Au2Ge3Si2 in Pmma, (001) surface, sites: 1 by RPA, on RPBE's structures → adsorption energy of OH in the random phase approximation 0.83 eV